crystal  symmetry  theory  E$_{f}$ [eV atom⁻¹]
HgW$_{5}$Ta$_{2}$Ti  Cmcm, orthorhombic  DFT (r2SCAN)  -0.07